Calculated properties

r2SCAN with HSE06's shift run on amorphous Si0.94B0.06O0.54N0.96 (remark: a learned potential made the glass) finished: theoretical band gap energy by the Tauc method = 4.83 eV, refractive index at 633 nm = 1.857
r2SCAN with HSE06's shift run on amorphous Ge38Si27Te35 (at.%) (remark: a learned potential made the glass; this method failed a lab check: Tauc gap, between like materials) finished: theoretical band gap energy by the Tauc method = 0.636 eV
r2SCAN with HSE06's shift run on amorphous Ge27Sb21Se13S39 (at.%) (remark: a learned potential made the glass; this method failed a lab check: Tauc gap, between like materials) finished: theoretical band gap energy by the Tauc method = 0.910 eV
r2SCAN with HSE06's shift run on amorphous (La2O3)0.465(Nb2O5)0.289(TiO2)0.246 (remark: a learned potential made the glass) finished: theoretical band gap energy by the Tauc method = 4.64 eV, refractive index at 633 nm = 2.086
r2SCAN with HSE06's shift run on amorphous (SiO2)0.586(MgO)0.264(Al2O3)0.121(B2O3)0.029 (remark: a learned potential made the glass) finished: theoretical band gap energy by the Tauc method = 6.28 eV, refractive index at 633 nm = 1.552
r2SCAN with HSE06's shift run on amorphous Si0.73Al0.27O1.03N0.56 (remark: a learned potential made the glass) finished: theoretical band gap energy by the Tauc method = 5.27 eV, refractive index at 633 nm = 1.735
r2SCAN with HSE06's shift run on amorphous (Al2O3)0.3(Ta2O5)0.238(TiO2)0.462 (remark: a learned potential made the glass) finished: theoretical band gap energy by the Tauc method = 4.33 eV, refractive index at 633 nm = 2.049
r2SCAN with HSE06's shift run on amorphous (HfO2)0.641(WO3)0.254(Al2O3)0.105 (remark: a learned potential made the glass) finished: theoretical band gap energy by the Tauc method = 4.36 eV, refractive index at 633 nm = 2.010
r2SCAN with HSE06's shift run on amorphous Ge37Sb24Se39 (at.%) (remark: a learned potential made the glass; this method failed a lab check: Tauc gap, between like materials) finished: theoretical band gap energy by the Tauc method = 0.397 eV
r2SCAN with HSE06's shift run on amorphous (Ta2O5)0.73(Al2O3)0.27 (remark: a learned potential made the glass) finished: theoretical band gap energy by the Tauc method = 4.75 eV, refractive index at 633 nm = 1.991
r2SCAN with HSE06's shift run on amorphous Si0.71B0.29O0.55N0.87 (remark: a learned potential made the glass) finished: theoretical band gap energy by the Tauc method = 4.84 eV, refractive index at 633 nm = 1.798
r2SCAN with HSE06's shift run on amorphous Si0.78Mg0.22O0.84N0.63 (remark: a learned potential made the glass) finished: theoretical band gap energy by the Tauc method = 5.29 eV, refractive index at 633 nm = 1.773
r2SCAN with HSE06's shift run on amorphous Ta62Si38 oxide (remark: a learned potential made the glass) finished: theoretical band gap energy by the Tauc method = 4.90 eV, refractive index at 633 nm = 1.867
r2SCAN with HSE06's shift run on amorphous SnO2–ZnO (66 mol% SnO2, 34 mol% ZnO) (remark: a learned potential made the glass) finished: theoretical band gap energy by the Tauc method = 2.18 eV, refractive index at 633 nm = 2.076
r2SCAN with HSE06's shift run on amorphous B46Na28Si26 oxide (remark: a learned potential made the glass) finished: theoretical band gap energy by the Tauc method = 6.70 eV, refractive index at 633 nm = 1.482
r2SCAN with HSE06's shift run on amorphous Hf63Zr16Sc14Y7 oxynitride with 13% N (remark: a learned potential made the glass) finished: theoretical band gap energy by the Tauc method = 4.00 eV, refractive index at 633 nm = 2.182
r2SCAN with HSE06's shift run on amorphous (SiO2)0.71(Li2O)0.213(Y2O3)0.077 (remark: a learned potential made the glass) finished: theoretical band gap energy by the Tauc method = 6.72 eV, refractive index at 633 nm = 1.583
r2SCAN with HSE06's shift run on amorphous (TiO2)0.83(La2O3)0.105(Bi2O3)0.064 (remark: a learned potential made the glass) finished: theoretical band gap energy by the Tauc method = 3.90 eV, refractive index at 633 nm = 2.348
r2SCAN with HSE06's shift run on amorphous As31Ge27Te42 (remark: a learned potential made the glass; this method failed a lab check: Tauc gap, between like materials) finished: theoretical band gap energy by the Tauc method = 0.667 eV
r2SCAN with HSE06's shift run on amorphous Zr50Ta36Hf14 oxide (remark: a learned potential made the glass) finished: theoretical band gap energy by the Tauc method = 4.90 eV, refractive index at 633 nm = 2.155
r2SCAN with HSE06's shift run on amorphous Hf0.58Sr0.42O0.87N0.47 (remark: a learned potential made the glass) finished: theoretical band gap energy by the Tauc method = 3.56 eV, refractive index at 633 nm = 2.137
r2SCAN with HSE06's shift run on amorphous Al0.51Si0.49O1.02N0.48 (remark: a learned potential made the glass) finished: theoretical band gap energy by the Tauc method = 5.33 eV, refractive index at 633 nm = 1.767
r2SCAN with HSE06's shift run on amorphous Ge25Si8Te14Se53 (at.%) (remark: a learned potential made the glass; this method failed a lab check: Tauc gap, between like materials) finished: theoretical band gap energy by the Tauc method = 1.22 eV
r2SCAN with HSE06's shift run on amorphous Sn45Si29Ga26 oxide (remark: a learned potential made the glass) finished: theoretical band gap energy by the Tauc method = 3.26 eV, refractive index at 633 nm = 1.819